Calculated properties

PBEsol ΔSCF on r²SCAN+rVV10 geometries run on Mo(110) surface with a 1/2 ML (2×1) oxygen overlayer in threefold sites, C atom (in C2H6N; bonded to 3 H and N; one of 2 alike) of reacted ZrCp(NMe2)3 (split into C9H17N2Zr (on Mo and O) and C2H6N (on Mo)), θ = 0.89 nm⁻² (remark: its lab check passed, but had no case like this; other products may be lower) finished: EB(C 1s) (EF = 0, calibrated to one experimental line) = 285.23 eV
RPBE ΔSCF on r²SCAN+rVV10 geometries run on bare CoSi2(111), ending in a Si-Co-Si trilayer, C atom (in CO; bonded to O, and to Co of the surface) of reacted Mo(CO)6 (split into C5MoO5 (on Co and Si) and CO (on Co)), coverage 0.91 per nm² (remark: its lab check passed, but had no case like this; other products may be lower) finished: EB(C 1s) (EF = 0, calibrated to one experimental line) = 285.83 eV
r²SCAN ΔSCF on r²SCAN+rVV10 geometries run on silicon (100) surface in the 2×1 reconstruction with one chlorine atom bonded to each dimer atom, C atom (in C2H6In; bonded to 3 H and In; one of 2 alike) of reacted InMe3 (split into C2H6ClIn (with Cl from the slab, with no bond to the surface) and CH3 (on Si)), θ = 0.85 nm⁻² (remark: its lab check passed, but had no case like this; other products may be lower) finished: C 1s core ionization energy (relative to the vacuum level of the surface with no adsorbate, calibrated using one experimental peak) = 289.12 eV
r²SCAN ΔSCF on r²SCAN+rVV10 geometries run on hydroxylated monoclinic HfO2(-111) surface (2.3 terminal OH/nm², 2.3 bridging OH/nm²), C atom (bonded to 2 H, C and Ru; one of 2 alike) of intact adsorbed tricarbonyl(2,3-dimethylbutadiene)ruthenium, θ = 0.76 nm⁻² (remark: its lab check passed, but had no case like this) finished: C 1s core ionization energy (relative to the vacuum level of the surface with no adsorbate, calibrated using one experimental peak) = 289.81 eV
r²SCAN ΔSCF on r²SCAN+rVV10 geometries run on clean W(110), C atom (in C4H9S; bonded to 3 H and C) of reacted BuSH (split into C4H9S (on W) and H (on W)), θ = 0.88 nm⁻² (remark: its lab check passed, but had no case like this; other products may be lower) finished: EB(C 1s) (EF = 0, calibrated to one experimental line) = 284.78 eV
RPBE ΔSCF on r²SCAN+rVV10 geometries run on clean C54-TiSi2(001), C atom (in C5H5Co; bonded to H, 2 C and Co; one of 5 alike) of reacted CoCp(CO)2 (split into C5H5Co (on Si and Ti), CO (on Ti) and CO (on Si and Ti)), θ = 0.64 nm⁻² (remark: its lab check passed, but had no case like this; the thin slab distorts; the surface is metastable, as it has a lower form; other products may be lower) finished: EB(C 1s) (EF = 0, calibrated to one experimental line) = 284.43 eV
HSE06 ΔSCF on r²SCAN+rVV10 geometries run on bare amorphous InGaZnO4, C atom (bonded to O and 2 C) of intact adsorbed hexafluoroacetylacetone (enol), coverage 0.86 per nm² (remark: its lab check passed, but had no case like this; one small patch, and a learned potential made the glass; at best metastable, as a reacted form is lower; a bond of the surface opens) finished: C 1s core ionization energy (relative to the vacuum level of the surface with no adsorbate, calibrated using one experimental peak) = 292.99 eV
PBEsol ΔSCF on r²SCAN+rVV10 geometries run on TiN(100) (clean surface), C atom (bonded to 2 H, O and C) of intact adsorbed EtOH, θ = 0.86 nm⁻² (remark: its lab check passed, but had no case like this; the hole is probably overscreened in this small cell) finished: EB(C 1s) (EF = 0, calibrated to one experimental line) = 287.73 eV
PBEsol ΔSCF on r²SCAN+rVV10 geometries run on gaseous N,N-dimethylpropylamine (NMe2Pr), C atom (bonded to 2 H, N and C), molecule in vacuo finished: vacuum-referenced C 1s core-level binding energy calibrated against one experimental peak = 291.10 eV, C 1s core-level shift with respect to C bound to 4 H atoms in gaseous CH4 = 0.26 eV
RPBE ΔSCF on r²SCAN+rVV10 geometries run on clean Ru(0001), C atom (bonded to 3 H and N; one of 4 alike) of intact adsorbed Hf(NEtMe)4, θ = 0.63 nm⁻² (remark: its lab check passed, but had no case like this) finished: EB(C 1s) (EF = 0, calibrated to one experimental line) = 285.32 eV
PBEsol ΔSCF on r²SCAN+rVV10 geometries run on bare Co(0001), C atom (bonded to 3 H and N; one of 4 alike) of intact adsorbed SiMe2(NMe2)2, coverage 1.19 per nm² (remark: its lab check passed, but had no case like this; the hole is probably overscreened in this small cell) finished: EB(C 1s) (EF = 0, calibrated to one experimental line) = 285.70 eV
r²SCAN ΔSCF on r²SCAN+rVV10 geometries run on hydroxylated anatase TiO2(001), with 4.7 terminal OH per nm², C atom (bonded to 2 H, C and S) of intact adsorbed EtSH, coverage 0.78 per nm² (remark: its lab check passed, but had no case like this; the real surface's full reconstruction is left out) finished: C 1s core ionization energy (relative to the vacuum level of the surface with no adsorbate, calibrated using one experimental peak) = 290.88 eV